{"formula": "wurtzite AlN", "sg": "P63mc", "case": "Ca on Al's site next to interstitial H, net spin 0 μB at charge 0 and 1 μB at charge -1, in a metastable form at charge -1", "xc": "HSE", "remark": "one charge is never the lowest (negative U); one vibration describes it poorly; from an extrapolated curve; such barriers missed their lab check, and real ones can be far lower", "ΔE_b for electron capture, q = 0 (classical, from potential energy curves along the configuration coordinate) [eV]": 0.64}
{"formula": "HfO2", "sg": "Pca21", "case": "Mg on Hf's site, net spin 1 μB at charge +1 and 0 μB at charge 0, in a metastable form at charge 0", "xc": "DD-r²SCAN", "remark": "the same atoms are lower as another defect; the carrier changes its orbital on the way; from an extrapolated curve; such barriers missed their lab check, and real ones can be far lower", "classical hole-capture energy barrier from the crossing of the configuration-coordinate curves, initial charge 0 [eV]": 0.00}
{"formula": "beta-Ga2O3", "case": "pair made of a gallium monovacancy and hydrogen at an interstitial site, Ga site, CN = 4 (O), d_avg = 1.84 Å, M = 1 μB (q = -1), 0 μB (q = -2), metastable at q = -2", "xc": "DD-r²SCAN", "remark": "the host also self-traps holes; from an extrapolated curve; such barriers missed their lab check, and real ones can be far lower", "classical hole-capture energy barrier from the crossing of the configuration-coordinate curves, initial charge -2 [eV]": 0.69}
{"formula": "β-Si3N4", "sg": "P63/m", "case": "Ti on Si's site next to interstitial H, net spin 1 μB at charge 0 and 0 μB at charge -1, in a metastable form at charge 0", "xc": "r²SCAN", "remark": "a lower electronic state was found; one vibration describes it poorly; from an extrapolated curve; such barriers missed their lab check, and real ones can be far lower", "classical hole-capture energy barrier from the crossing of the configuration-coordinate curves, initial charge -1 [eV]": 0.05}
{"formula": "anatase TiO2", "sg": "I41/amd", "case": "Co on Ti's site, net spin 1 μB at charge 0 and 2 μB at charge -1, in a metastable form at charge -1", "xc": "HISS", "remark": "the same atoms are lower as another defect; a lower electronic state was found; the host also self-traps holes; such barriers missed their lab check, and real ones can be far lower", "classical hole-capture energy barrier from the crossing of the configuration-coordinate curves, initial charge -1 [eV]": 0.07, "Marcus hole-capture barrier, q = -1 [eV]": 0.04}
{"formula": "3C-SiC", "sg": "F-43m", "case": "Be on Si's site, net spin 1 μB at charge -1 and 0 μB at charge -2", "xc": "DD-r²SCAN", "remark": "such barriers missed their lab check, and real ones can be far lower", "ΔE_b for electron capture, q = -1 (classical, from potential energy curves along the configuration coordinate) [eV]": 0.05, "Marcus barrier for electron capture in charge state -1 [eV]": 0.09, "Marcus hole-capture barrier, q = -2 [eV]": 0.19}
{"formula": "cubic In2O3", "case": "silver-on-indium substitution, In sublattice position coordinated by 6 O atoms, mean separation 2.18 Å, total spin magnetization 0 μB (charge state +2), 1 μB (charge state +1)", "xc": "HSE", "remark": "a lower electronic state was found; the host also self-traps holes; such barriers missed their lab check, and real ones can be far lower", "classical hole-capture energy barrier from the crossing of the configuration-coordinate curves, initial charge +1 [eV]": 0.05, "Marcus hole-capture barrier, q = +1 [eV]": 0.05}
{"formula": "zinc-blende GaAs", "sg": "#216", "case": "palladium-on-gallium substitution, total magnetic moment 2 μB for q = +1 and 3 μB for q = 0", "xc": "HSE", "remark": "the spin is unsure; from an extrapolated curve; such barriers missed their lab check, and real ones can be far lower", "classical hole-capture energy barrier from the crossing of the configuration-coordinate curves, initial charge 0 [eV]": 0.00}
{"formula": "cubic Sc2O3", "case": "hydrogen at an interstitial site, total magnetic moment 0 μB for q = +1 and 1 μB for q = 0", "xc": "DD-r²SCAN", "remark": "one charge is never the lowest (negative U); the carrier changes its orbital on the way; one vibration describes it poorly; from an extrapolated curve; such barriers missed their lab check, and real ones can be far lower", "ΔE_b for electron capture, q = +1 (classical, from potential energy curves along the configuration coordinate) [eV]": 0.78, "Marcus barrier for electron capture in charge state +1 [eV]": 0.75}
{"formula": "InGaZnO4", "sg": "#10", "case": "pair made of a tin-on-gallium substitution and a zinc monovacancy, cation-ordered structure, total magnetic moment 1 μB for q = +2 and 0 μB for q = +1", "xc": "r²SCAN", "remark": "one charge is never the lowest (negative U); from an extrapolated curve; such barriers missed their lab check, and real ones can be far lower", "ΔE_b for electron capture, q = +2 (classical, from potential energy curves along the configuration coordinate) [eV]": 0.03, "Marcus barrier for electron capture in charge state +2 [eV]": 0.08, "classical hole-capture energy barrier from the crossing of the configuration-coordinate curves, initial charge +1 [eV]": 0.22, "Marcus hole-capture barrier, q = +1 [eV]": 0.25}
{"formula": "rutile GeO2", "sg": "#136", "case": "rhodium-on-germanium substitution, total magnetic moment 1 μB for q = 0 and 0 μB for q = -1", "xc": "r²SCAN", "remark": "such barriers missed their lab check, and real ones can be far lower", "ΔE_b for electron capture, q = 0 (classical, from potential energy curves along the configuration coordinate) [eV]": 0.08, "Marcus barrier for electron capture in charge state 0 [eV]": 0.08, "classical hole-capture energy barrier from the crossing of the configuration-coordinate curves, initial charge -1 [eV]": 0.20, "Marcus hole-capture barrier, q = -1 [eV]": 0.18}
{"formula": "diamond cubic Si", "sg": "#227", "case": "pair made of a substitutional nitrogen atom and a substitutional selenium atom, total magnetic moment 0 μB for q = +1 and 1 μB for q = 0", "xc": "HISS", "remark": "depends on the cell's size; such barriers missed their lab check, and real ones can be far lower", "ΔE_b for electron capture, q = +1 (classical, from potential energy curves along the configuration coordinate) [eV]": 0.05, "Marcus barrier for electron capture in charge state +1 [eV]": 0.03}